DFT results

## a shorted capacitor of polar (Pca21) Hf0.5Zr0.5O2 (001) between Mo(110) electrodes, 8 cation planes thick, ordered alloy, bcc Mo strained to fit the film, abrupt single-domain model, polarization counted from cubic fluorite, with Ta in place of the metal of the electrode's first plane at its top interface, polarized toward the top interface
LDA on r2SCAN+rVV10 geometries results
remark: not checked against measurements
shift in the top-interface electron SBH from the unmodified interface's: -0.24 eV

## V_O–Cl pair near the amorphous SiO2/β-Ga2O3(-201) heterointerface, interface 1, 1.0 Å deep in β-Ga2O3
HISS results
remark: one site in one model; the same calculation in HSE06 missed its lab check
(+1/0) charge transition level above the VBM of β-Ga2O3: 4.84 eV
(0/-1) charge transition level above the VBM of β-Ga2O3: 5.28 eV

## OH-terminated amorphous SiO2 (4.1 OH nm⁻²), band of the bend of CH bonded to two C and Hf (the 6th highest in wavenumber of 6 such; 3 modes per cell) at the reacting site after the step O-H* + (O)2Hf(C5H5)(NMe2)* → (O)3Hf(C5H5)* + HNMe2 (earlier: HfCp(NMe2)3 binds at O-H and loses NMe2 as HNMe2, then the grafted group loses NMe2 as HNMe2 to another O-H), 1.5 nm² supercell
rev-vdW-DF2 results
remark: not checked against measurements; one small patch, and a learned potential made the glass; the product may have lower forms
infrared intensity per cell for polarization perpendicular to the surface: 110 km/mol

## free-standing (101) slab of tetragonal (P42/nmc) ZrO2 with 6 cation layers, indexed on a 3.6 × 3.6 × 5.2 Å cell, with 2 H2O taken up on each face, doped with 2 N for O and 1 O vacancy per 45 Å² cell, dopants in the outermost cation layer
r2SCAN+rVV10 results
remark: not checked against measurements; sensitive to the arrangement of H; the k-mesh can miss a band edge
vacuum level on the side nearer the dopants minus the valence band edge energy: 5.52 eV
ionization potential on the side away from the dopants: 5.80 eV
dopant-side electron affinity: 2.01 eV
electron affinity χ on the far side of the film: 2.29 eV
computed VBM–CBM gap (counting any surface states): 3.51 eV

## gas-phase ion-pair formation e⁻ + AsMe2(NEtMe) → AsMe(NEtMe)⁺ + CH3⁻ + e⁻
PBE0-D3(BJ)//ωB97X-D3(BJ) results
remark: not checked against measurements
thermochemical threshold Eth(0 K): 8.91 eV

## alpha-Al2O3 (R-3c), Hf on Al's site next to Zr on Al's site, charge +1, spin 1/2, about C3 symmetry, nucleus: Al with 6 O at 1.83 to 2.01 Å, 3.49 Å from the atom with the most spin, mean of 3 alike
r2SCAN on HSE06 geometries results
e²qQ/h of ²⁷Al: -3.82 MHz
spin-up minus spin-down electron count in the atom's Voronoi cell: 0.001 electrons

## monoclinic hafnia (P2_1/c), O vacancy paired with W at the Hf position, at the O site with 4 Hf neighbors (average distance 2.20 Å), spin moment 2 μB in the +2 charge state and 1 μB in the +1 charge state, with the +2 charge state in a metastable structure
HSE results
remark: such values missed their lab check
emission bandwidth at 0 K for electron capture by a center of charge +2: 0.48 eV

## aqueous-phase attack of the H2PO4⁻ ion that cleaves the Si–N bond of Si(NHSiH3)2(NH2)-NHSiH3 (a cluster representing silicon nitride), microsolvated by 3 extra waters, 1 mol/L etchant, associative route
r2SCAN-D4/SMD//B3LYP-D4 results
remark: this method missed its lab check; the change with temperature is unreliable; ωB97M-V's Si-N barriers are far below those from measured etch rates
base-10 logarithm of the per-bond Eyring rate in s⁻¹ at 80 °C and an etchant concentration of 1 mol L⁻¹: 6.3
base-10 logarithm of the per-bond Eyring rate in s⁻¹ at 160 °C and an etchant concentration of 1 mol L⁻¹: 5.5

## bare Al(111), ordered monolayer of the phosphonic acid C10H6F17O3P (R-PO(OH)2 → RPO3* + H2, R = 1H,1H,2H,2H-perfluorodecyl), 2.42 molecules per nm², 1 per cell
BEEF-vdW on rev-vdW-DF2 geometries results
remark: not checked against measurements
substrate workfunction (WF) before SAM deposition: 4.27 eV

## the reaction HCOOH* → COOH* + H* on Mo(110) precovered with 4.5 N(CH3)2 per nm², 1.12 nm² cell
harmonic transition-state theory on RPBE//rev-vdW-DF2 results
remark: the layer rearranges into a higher form than its reference, and a lower one may exist; any barrier to entering the layer is left out
log₁₀ of the reaction probability per gas-surface collision at 300 °C, without blocking by the layer: -9.8

## Si(100)(2×1)-F, one F atop each dimer atom, etch step F(g) → F (on the site's own Sn), with none of the surface's bonds parted (the first reaction of F• near the Sn-Si back bond of (*Si)2SnF2; once the site has reacted with 1 F2; Sn in place of the reacting Si atom), surface unit cell of 1.18 nm²
rev-vdW-DF2//r2SCAN+rVV10 results
remark: r2SCAN+rVV10 missed its lab check on barriers; a barrierless path may exist; another bond may react more easily; its electronic state is in doubt; semilocal DFT tends to lower or remove radicals' barriers; the etchant has already bound at the start; the saddle covers only part of the step; the saddle may be that of another motion
Ea,rev: 0.09 eV

## rock-salt CaO with 4 Sr for Ca in 16 formula units, one quasi-random cell, stress-free, space group Fmm2, pseudocubic axes a ≤ b ≤ c
LDA results
remark: not checked against measurements; includes local shifts around the defects
average polar displacement of Ca along a: 0.000 Å
average polar displacement of Ca along b: 0.000 Å
avg. Ca polar shift ∥ c: 0.000 Å
polarization estimated from nominal ionic charges: 0.0 μC/cm2

## interstitial Si near the interface of SiO2 on Si(001) (model 3), 5.4 Å into the Si from interface 1, bonded to 4 Si at charge +2, bonded to 4 Si at charge -1
TASK results
remark: one site in one model; the defect moves or rebonds away from this site; its depth differs with its charge; the same calculation in HSE06 missed its lab check
thermodynamic transition level ε(+2/0) relative to the Si valence band maximum: 0.33 eV

## Ga replacing As near the interface between a HfO2 overlayer and GaAs(110), interface 1 (HfO2 on the upper (110) face of GaAs), 3.1 Å into GaAs, bonded to 4 Ga
HSE results
remark: one site in one model; a metastable level; this method missed its lab check
trap energy ET − Ev in GaAs band-edge reference, vertical transition +1 → 0: 0.45 eV
E_relax after vertical transition (+1 → 0): 0.32 eV
trap energy ET − Ev in GaAs band-edge reference, vertical transition 0 → +1: -0.14 eV
E_relax after vertical transition (0 → +1): 0.27 eV
ΔQ = (Σ mi ΔR_i²)^½ between charge states +1 and 0: 3.0 amu^½ Å

## cubic yttria (Ia-3), N at the O position paired with N at the O position, global-minimum configuration found for each charge state
HSE results
remark: depends on the cell's size; an unsure charge correction; its two charges lie on unlike sites or axes; not checked against measurements
dε(+4/+3)/dP, referenced to the VBM: -19 meV/GPa
pressure coefficient of EC − ε(+4/+3): 48 meV/GPa

## magnesia, Mg vacancy paired with B at the Mg position, charge 0, spin 1/2, about Cs symmetry, nucleus: Mg with 6 O at 2.00 to 2.23 Å, 2.23 Å from the atom with the most spin
HSE results
remark: HSE06, which gave the structure, may spread the hole too far; the isotropic part lacks core polarization
isotropic HFCC of magnesium-25: 5.97 MHz
anisotropic ²⁵Mg hyperfine coupling constant b (A∥ = a + 2b): -0.80 MHz